Computed values

## the aqueous equilibrium [Ru(C2O4)(H2O)4] + C2O4²⁻ ⇌ [Ru(C2O4)2(H2O)2]²⁻ + 2 H2O, ligand, in any protonation state: oxalate
r2SCAN-D4/SMD//B3LYP-D4 with no outer waters results
remark: the same calculation in ωB97M-V/SMD missed its lab check; the method's mean absolute error on like measurements is 10.1 log units
log₁₀ K_bind (25 °C): 13.2

## aqueous-phase complex formation equilibrium [Ce(H2O)8]³⁺ + NO3⁻ ⇄ [Ce(NO3)(H2O)7]²⁺ + H2O, ligand, in any protonation state: nitrate
r2SCAN-D4/SMD//B3LYP-D4 with no outer waters results
remark: the same calculation in ωB97M-V/SMD missed its lab check; the method's mean absolute error on like measurements is 10.1 log units; Ce's f orbital was held fixed, which can move it by several kJ/mol
log₁₀ K_bind (25 °C): 4.0

## the aqueous equilibrium [Rh(H2O)6]³⁺ + C2H3O2⁻ ⇌ [Rh(C2H3O2)(H2O)5]²⁺ + H2O, ligand, in any protonation state: acetate
ωB97M-V/SMD//B3LYP-D4 with 12 explicit outer waters results
remark: this method missed its lab check; the method's mean absolute error on like measurements is 2.5 log units
log₁₀ K_bind (25 °C): 5.7
ΔG° of reaction at 25 °C: -32.4 kJ/mol

## [Mn(H2PO4)(H2O)5]⁺(aq) + H2PO4⁻(aq) ⇌ [Mn(H2PO4)2(H2O)4](aq) + H2O, ligand, in any protonation state: phosphate
ωB97M-V/SMD//B3LYP-D4 with no outer waters results
remark: this method missed its lab check; the method's mean absolute error on like measurements is 9.3 log units
log₁₀ K_bind (25 °C): 6.4
ΔG° of reaction at 25 °C: -36.7 kJ/mol

## stepwise complex formation reaction [InI(H2O)5]²⁺ + I⁻ ⇌ [InI2(H2O)4]⁺ + H2O in aqueous medium
r2SCAN-D4/SMD//B3LYP-D4 with 12 explicit outer waters results
remark: the same calculation in ωB97M-V/SMD missed its lab check; the method's mean absolute error on like measurements is 2.9 log units
log₁₀ K_bind (25 °C): 0.0

## the aqueous equilibrium [Au(H2O)2]⁺ + C10H12N2O8⁴⁻ ⇌ [Au(C10H13N2O8)(OH)]³⁻ + H2O, ligand, in any protonation state: ethylenediaminetetraacetate
PBE0-D3(BJ)/SMD//B3LYP-D4 with 12 explicit outer waters results
remark: the same calculation in ωB97M-V/SMD missed its lab check; the method's mean absolute error on like measurements is 3.3 log units
log₁₀ K_bind (25 °C): 13.4

## [Ir(H2O)6]^3+ + C2O4^2- = [Ir(C2O4)(H2O)4]^+ + 2 H2O (aqueous), ligand, in any protonation state: oxalate
PBE0-D3(BJ)/SMD//B3LYP-D4 with 12 explicit outer waters results
remark: the same calculation in ωB97M-V/SMD missed its lab check; the method's mean absolute error on like measurements is 3.3 log units
log₁₀ K_bind (25 °C): 12.9

## reaction of [Fe(H2O)6]³⁺ with C6H15NO3 in water to yield [Fe(C6H15NO3)(H2O)5]³⁺ and H2O, ligand, in any protonation state: triethanolamine
r2SCAN-D4/SMD//B3LYP-D4 with 12 explicit outer waters results
remark: the same calculation in ωB97M-V/SMD missed its lab check; the method's mean absolute error on like measurements is 2.9 log units
log₁₀ K_bind (25 °C): 9.2

## the aqueous equilibrium [Cd(C3H2O4)(H2O)6] + C3H2O4²⁻ ⇌ [Cd(C3H2O4)2(H2O)3]²⁻ + 3 H2O, ligand, in any protonation state: malonate
PBE0-D3(BJ)/SMD//B3LYP-D4 with no outer waters results
remark: the same calculation in ωB97M-V/SMD missed its lab check; the method's mean absolute error on like measurements is 10.0 log units
log₁₀ K_bind (25 °C): 10.7

## displacement of 2 H2O from aqueous [Ir(H2O)6]³⁺ by one C2H4NO2⁻ anion to form [Ir(C2H4NO2)(H2O)4]²⁺, ligand, in any protonation state: glycinate
LC-ωPBE-D3(BJ)/SMD//B3LYP-D4 with no outer waters results
remark: the same calculation in ωB97M-V/SMD missed its lab check; the method's mean absolute error on like measurements is 10.4 log units
log₁₀ K_bind (25 °C): 32.0

## aqueous equilibrium [Cr(SO4)(H2O)5]⁺ + SO4²⁻ ⇌ [Cr(SO4)2(H2O)4]⁻ + H2O, ligand, in any protonation state: sulfate
ωB97M-V/SMD//B3LYP-D4 with 12 explicit outer waters results
remark: this method missed its lab check; the method's mean absolute error on like measurements is 2.5 log units; a structure keeps a stray imaginary mode
log₁₀ K_bind (25 °C): 4.4
ΔG° of reaction at 25 °C: -25.3 kJ/mol

## the aqueous equilibrium [Co(H2O)6]³⁺ + C6H4N3⁻ ⇌ [Co(C6H5N3)(OH)(H2O)4]²⁺ + H2O, ligand, in any protonation state: benzotriazole
ωB97M-V/SMD//B3LYP-D4 with no outer waters results
remark: this method missed its lab check; the method's mean absolute error on like measurements is 9.3 log units
log₁₀ K_bind (25 °C): 21.2
ΔG° of reaction at 25 °C: -120.9 kJ/mol

## the aqueous equilibrium [Hg(H2O)6]²⁺ + C5H7O2⁻ ⇌ [Hg(C5H7O2)(H2O)3]⁺ + 3 H2O, ligand, in any protonation state: acetylacetonate
r2SCAN-D4/SMD//B3LYP-D4 with no outer waters results
remark: the same calculation in ωB97M-V/SMD missed its lab check; the method's mean absolute error on like measurements is 10.1 log units
log₁₀ K_bind (25 °C): 19.4

## reaction of [Ru(C3H4N2)2(H2O)4]³⁺ with C3H4N2 in water to yield [Ru(C3H4N2)3(H2O)3]³⁺ and H2O, ligand, in any protonation state: imidazole
PBE0-D3(BJ)/SMD//B3LYP-D4 with 12 explicit outer waters results
remark: the same calculation in ωB97M-V/SMD missed its lab check; the method's mean absolute error on like measurements is 3.3 log units
log₁₀ K_bind (25 °C): 9.9

## binding of C4H13N3 to [Fe(H2O)6]³⁺ in water to give [Fe(C4H14N3)(OH)(H2O)3]³⁺ and 2 H2O, ligand, in any protonation state: diethylenetriamine
r2SCAN-D4/SMD//B3LYP-D4 with 12 explicit outer waters results
remark: the same calculation in ωB97M-V/SMD missed its lab check; the method's mean absolute error on like measurements is 2.9 log units
log₁₀ K_bind (25 °C): 14.8

## the aqueous equilibrium [Y(C2H4NO2)(H2O)6]²⁺ + C2H4NO2⁻ ⇌ [Y(C2H4NO2)2(H2O)4]⁺ + 2 H2O, ligand, in any protonation state: glycinate
ωB97M-V/SMD//B3LYP-D4 with 12 explicit outer waters results
remark: this method missed its lab check; the method's mean absolute error on like measurements is 2.5 log units
log₁₀ K_bind (25 °C): 5.1
ΔG° of reaction at 25 °C: -29.0 kJ/mol